Calculated properties

PET-OMat-S+D3(BJ) (machine-learned potential) gives Au2BaTe2 (#139) a cell volume per atom of 27.7 Å³ per atom.